Simulation summary

AlYSi in Cmcm, No. 63
functional: r2SCAN
density of states within about 0.2 eV of the Fermi energy: 0.257 states/eV per atom
direction-averaged Drude plasma frequency: 3.411 eV
direction-averaged resistivity scaling figure of merit (ρ_0λ): 28.20 10⁻¹⁶ Ω m²

InTe in Fm-3m, No. 225, -2% uniaxial strain parallel to [111]
functional: HSE06
density of states within about 0.2 eV of the Fermi energy: 0.453 states/eV per atom
⟨v_F⟩: 9.916 10⁵ m/s
ΔE vs. the undeformed cell: 1.410 meV per atom
uniaxial normal stress (compression negative): -0.542 GPa

VBi2CuO6 in C2/m, No. 12, keeping the CuBi2MnO6 lattice
functional: PBEsol
density of states within about 0.2 eV of the Fermi energy: 0.248 states/eV per atom
maximum site-projected spin moment: 0.250 μB

1T-TaS2 in P-3m1, No. 164
functional: rVV10
density of states within about 0.2 eV of the Fermi energy: 0.540 states/eV per atom
⟨v_F⟩: 4.987 10⁵ m/s

IrGe2 in Pnnm, No. 58
functional: GAM
density of states within about 0.2 eV of the Fermi energy: 0.416 states/eV per atom

Zr2SSeTe2 in P3m1, No. 156, under an applied pressure of 1.5 GPa
functional: LDA
density of states within about 0.2 eV of the Fermi energy: 0.299 states/eV per atom

Al2Rh3Mo in P4/mmm, No. 123
functional: LDA
density of states within about 0.2 eV of the Fermi energy: 0.381 states/eV per atom

PtRuW2 in P4/mmm, No. 123
functional: MS2
remark: doubtful
density of states within about 0.2 eV of the Fermi energy: 0.470 states/eV per atom

Eu3Bi2 in P-3m1
functional: PBEsol+U
density of states within about 0.2 eV of the Fermi energy: 0.037 states/eV per atom
spin polarisation near the Fermi level: 52.24 %
maximum site-projected spin moment: 6.759 μB

GaZnY in P63mc, No. 186, under an applied pressure of 4 GPa
functional: LDA
density of states within about 0.2 eV of the Fermi energy: 0.154 states/eV per atom

ordered Zr0.5Ti0.5Si in Amm2, No. 38
functional: optB88-vdW
density of states within about 0.2 eV of the Fermi energy: 0.335 states/eV per atom
⟨v_F⟩: 3.619 10⁵ m/s

MgVRu2 in P4/mmm
functional: rSCAN
density of states within about 0.2 eV of the Fermi energy: 0.618 states/eV per atom
⟨v_F⟩: 4.094 10⁵ m/s

Nb5Ni in P4/mmm
functional: PBEsol
density of states within about 0.2 eV of the Fermi energy: 1.181 states/eV per atom
Hill shear modulus: 35.09 GPa
aggregate Young's modulus Y (VRH): 99.16 GPa
c11: 250.0 GPa
c12: 185.5 GPa
c13: 141.1 GPa

Ca2P in I41/amd, No. 141
functional: HSE06
density of states within about 0.2 eV of the Fermi energy: 0.750 states/eV per atom

MoTa3 in P4/nmm, No. 129
functional: optB88-vdW
density of states within about 0.2 eV of the Fermi energy: 1.094 states/eV per atom

AgHf2 in I4/mmm, No. 139, keeping the Ti2Ag lattice
functional: LDA
density of states within about 0.2 eV of the Fermi energy: 0.648 states/eV per atom
⟨v_F⟩: 4.376 10⁵ m/s

moncheite (PtTe2), -2.4% equibiaxial strain in (0001)
functional: rSCAN
density of states within about 0.2 eV of the Fermi energy: 0.347 states/eV per atom
⟨v_F⟩: 4.866 10⁵ m/s
ΔE vs. the undeformed cell: 13.91 meV per atom
average in-plane stress (tensile positive): -3.394 GPa

ordered PbGe0.25Sn0.75 in Amm2, No. 38, (010) biaxial strain, ε_∥ = -2.4%, ε_⊥ = 0
functional: LDA
density of states within about 0.2 eV of the Fermi energy: 0.148 states/eV per atom
ΔE vs. the undeformed cell: 12.55 meV per atom
average in-plane stress (tensile positive): -2.454 GPa

GaMg2 in P-62m, No. 189
functional: r2SCAN
density of states within about 0.2 eV of the Fermi energy: 0.268 states/eV per atom

TaYSbO in P4/nmm, No. 129
functional: WC
density of states within about 0.2 eV of the Fermi energy: 0.555 states/eV per atom

AlPd2Fe2 in R-3m, No. 166
functional: r2SCAN
density of states within about 0.2 eV of the Fermi energy: 0.634 states/eV per atom
spin polarisation near the Fermi level: -54.08 %
maximum site-projected spin moment: 3.058 μB

V4GaGe in P4/mmm, +1% biaxial strain in the (001) plane
functional: mBEEF
density of states within about 0.2 eV of the Fermi energy: 0.792 states/eV per atom
ΔE vs. the undeformed cell: 2.825 meV per atom
average in-plane stress (tensile positive): 2.849 GPa

NiIrGe4 in P4/mmm, No. 123
functional: SCAN
density of states within about 0.2 eV of the Fermi energy: 0.284 states/eV per atom

ordered Si0.5Sn0.5 in P3m1, No. 156, +2.4% equibiaxial strain in (10-10)
functional: OFR2
density of states within about 0.2 eV of the Fermi energy: 0.172 states/eV per atom

Al2Zn4Cd in C2/m, No. 12
functional: optPBE-vdW
remark: doubtful
density of states within about 0.2 eV of the Fermi energy: 0.330 states/eV per atom

YSi2 in C2/m, No. 12
functional: LDA
density of states within about 0.2 eV of the Fermi energy: 0.387 states/eV per atom

Mg4IrPdLa2 in Amm2, No. 38, keeping the La2PdIrIn4 lattice
functional: vdW-DF-cx
density of states within about 0.2 eV of the Fermi energy: 0.689 states/eV per atom

AlRhH6 in R-3m
functional: PBEsol+SOC
density of states within about 0.2 eV of the Fermi energy: 0.151 states/eV per atom

MoTi3Si2 in Fmm2, No. 42
functional: r2SCAN+SOC
density of states within about 0.2 eV of the Fermi energy: 0.729 states/eV per atom

SnMgTe2 in R-3m, No. 166, under an applied pressure of 1 GPa
functional: OFR2
density of states within about 0.2 eV of the Fermi energy: 0.021 states/eV per atom

NbB2 in Pmmn
functional: r2SCAN+SOC
density of states within about 0.2 eV of the Fermi energy: 0.551 states/eV per atom

GaNiPd2 in P4/mmm, No. 123
functional: r2SCAN
density of states within about 0.2 eV of the Fermi energy: 0.632 states/eV per atom
⟨v_F⟩: 3.324 10⁵ m/s
spin polarisation near the Fermi level: -67.13 %
Hill shear modulus: 63.91 GPa
aggregate Young's modulus Y (VRH): 171.5 GPa
c11: 247.0 GPa